Simulation summary

Task: estimate the MACE-MPA-0 (machine-learned potential) result for NaBiHf₂O₆ in Imm2 ([001] axis strained uniaxially by +1%).
Answer: strain energy 0.676 meV/atom and uniaxial stress (tension positive) 1.606 GPa

Task: estimate the LDA result for Pb₄SnS₃Se₂ in Imm2 (biaxially strained by -3% in the (100) plane).
Answer: strain energy 18.18 meV/atom and average of the two in-plane principal stresses (tension taken as positive) -3.888 GPa

Task: estimate the vdW-DF2 result for BaSn2O3 in C2/c (+1.5% shear strain between [001] and [010]).
Answer: strain energy 0.257 meV/atom and shearing stress (τ) 0.221 GPa

Q: What does r2SCAN+D3(BJ) give for Mo₃S₃Se₂Te in Cm (biaxially strained by -1.5% in the (001) plane)?
A: The strain energy is 6.705 meV/atom and the average of the two in-plane principal stresses (tension taken as positive) is -3.649 GPa.

Q: What does rev-vdW-DF2 give for fluorite-type SrCl₂ ([110] axis strained uniaxially by -0.8%)?
A: The strain energy is 0.191 meV/atom and the uniaxial stress (tension positive) is -0.259 GPa.

Task: estimate the Stillinger-Weber (force field) result for Cd3Zn2Se2Te3 in Imm2 (+2% biaxial strain in the (010) plane, other dimensions held).
Answer: strain energy 8.341 meV/atom and average of the two in-plane principal stresses (tension taken as positive) 2.243 GPa

Task: estimate the r2SCAN result for Mg₄Se₃Te in Cm ([010] axis strained uniaxially by +1%).
Answer: strain energy 0.388 meV/atom and uniaxial stress (tension positive) 0.441 GPa

Task: estimate the LDA result for TiPdGe in F-43m (+1.5% biaxial strain in the (110) plane, other dimensions held).
Answer: strain energy 7.457 meV/atom and average of the two in-plane principal stresses (tension taken as positive) 5.149 GPa

Q: What does PBEsol give for InAl₄N₅ in Imm2 (biaxially strained by -2% in the (001) plane)?
A: The strain energy is 7.442 meV/atom and the average of the two in-plane principal stresses (tension taken as positive) is -5.320 GPa.

Task: estimate the HSE06+D3(BJ) result for Hf₄S₅Te₃ in Pm ([100] axis strained uniaxially by -0.8%).
Answer: strain energy 0.576 meV/atom and uniaxial stress (tension positive) -0.933 GPa

Q: What does LDA give for CsRbNaAlH₆ in F-43m (biaxially strained by +0.5% in the (001) plane)?
A: The strain energy is 0.139 meV/atom and the average of the two in-plane principal stresses (tension taken as positive) is 0.313 GPa.

Task: estimate the BLYP result for α-Ga2O3 in R-3c (-3.6% biaxial strain in the (10-10) plane, other dimensions held).
Answer: strain energy 36.76 meV/atom and average of the two in-plane principal stresses (tension taken as positive) -16.93 GPa

Q: What does LDA give for monoclinic AlNbO4 in C2/m (+2% biaxial strain in the (001) plane, other dimensions held)?
A: The strain energy is 12.73 meV/atom and the average of the two in-plane principal stresses (tension taken as positive) is 8.396 GPa.

Q: What does r2SCAN+D3(BJ) give for HfS₃ in P2₁/m ([010] axis strained uniaxially by -1.5%)?
A: The strain energy is 2.464 meV/atom and the uniaxial stress (tension positive) is -2.540 GPa.

Task: estimate the PET-OMat-S (machine-learned potential) result for B20 RuGe in P213 (+1.5% biaxial strain in the (111) plane).
Answer: strain energy 6.374 meV/atom and average of the two in-plane principal stresses (tension taken as positive) 4.606 GPa

Q: What does MACE-MPA-0 (machine-learned potential) give for KGeO₆I in P312 ([1-100] axis strained uniaxially by +2.4%)?
A: The strain energy is 3.598 meV/atom and the uniaxial stress (tension positive) is 3.057 GPa.

Task: estimate the r2SCAN result for Sc2AlN3 in Immm (-1% uniaxial strain along [001]).
Answer: strain energy 1.553 meV/atom and uniaxial stress (tension positive) -4.503 GPa

Task: estimate the MACE-MPA-0 (machine-learned potential) result for B1 ScSe (+2% equibiaxial strain in (001), other strain components zero).
Answer: strain energy 9.287 meV/atom and average of the two in-plane principal stresses (tension taken as positive) 3.423 GPa

Q: What does PBEsol give for HgTe in F-43m (-4.5% biaxial strain in the (001) plane, other dimensions held)?
A: The strain energy is 46.06 meV/atom and the average of the two in-plane principal stresses (tension taken as positive) is -5.098 GPa.

Task: estimate the PBEsol result for PbCdSn₂Se₄ in P2/m (+1.6% equibiaxial strain in (001), other strain components zero).
Answer: strain energy 5.049 meV/atom and average of the two in-plane principal stresses (tension taken as positive) 1.889 GPa

Q: What does PBEsol give for Mg3ZnO4 in P3m1 (-1% uniaxial strain along [0001])?
A: The strain energy is 0.667 meV/atom and the uniaxial stress (tension positive) is -1.506 GPa.

Q: What does PET-OMat-S (machine-learned potential) give for Ba₂PbSnSe₃S in Pm ([001] axis strained uniaxially by -1%)?
A: The strain energy is 0.230 meV/atom and the uniaxial stress (tension positive) is -0.170 GPa.

Task: estimate the SevenNet-0 (machine-learned potential) result for Ba2RuInO6 in Fm-3m (+1% biaxial strain in the (111) plane) (remark: not the ground state).
Answer: strain energy 2.058 meV/atom and average of the two in-plane principal stresses (tension taken as positive) 2.267 GPa

Q: What does PBEsol give for In2Ga3P3As2 in R3m (+1.5% biaxial strain in the (11-20) plane)?
A: The strain energy is 4.614 meV/atom and the average of the two in-plane principal stresses (tension taken as positive) is 2.089 GPa.